Computed values

Calculations on the NbC/(AlN)_11/GaN structure at ε = +0% with In in atomic plane 4 of the channel with LDA (remark: planes in order from the GaN) yield a n$_s$ of 21.5 10¹²/cm², a mean energy barrier height of 2.15 eV, a smallest buckling of any nitride plane of 0.55 angstrom, an electron gas depth of 7.48 angstrom and a subband splitting energy of 1.01 eV. Calculations on the TiN gate/9 ML AlN barrier/GaN channel stack (strain −2.4%, In in channel plane 4) with GGA-PBEsol (remark: planes in order from the GaN) yield a n$_s$ of 18.3 10¹²/cm², a mean energy barrier height of 1.93 eV, a smallest buckling of any nitride plane of 0.60 angstrom, an electron gas depth of 7.94 angstrom and a subband splitting energy of 1.18 eV. Calculations on NbN on nitride planes Al·Al·Al·Ga·Al·Al·Ga·Al·Al·Ga·Al on GaN at +0% strain, In in channel plane 4 with GGA-PBEsol (remark: planes in order from the GaN) yield a n$_s$ of 16.3 10¹²/cm², a mean energy barrier height of 1.34 eV, a smallest buckling of any nitride plane of 0.56 angstrom, an electron gas depth of 7.68 angstrom and a subband splitting energy of 0.992 eV. Calculations on −2%-strained GaN heterostructure with five AlN and then three GaN monolayers, a top layer of MoN and indium in plane 2 of the channel with PBE (remark: planes in order from the GaN) yield a n$_s$ of 14.3 10¹²/cm², a smallest buckling of any nitride plane of 0.61 angstrom, an electron gas depth of 3.82 angstrom and a subband splitting energy of 0.993 eV. Calculations on TiC on 14 monolayers of aluminum nitride on GaN at a strain of +0.5% with indium in channel monolayer 2 with LDA (remark: planes in order from the GaN) yield a n$_s$ of 32.0 10¹²/cm², a mean energy barrier height of 2.14 eV, a smallest buckling of any nitride plane of 0.53 angstrom, an electron gas depth of 3.40 angstrom and a subband splitting energy of 0.806 eV. With LDA, we obtain for Hf on nitride planes Al·Al·Al·Al·Al·Al·Al·Al on GaN at −1% strain, In in channel plane 2 (remark: planes in order from the GaN) a n$_s$ of 37.0 10¹²/cm², a mean energy barrier height of 1.49 eV, a smallest buckling of any nitride plane of 0.56 angstrom, an electron gas depth of 3.38 angstrom and a subband splitting energy of 0.989 eV.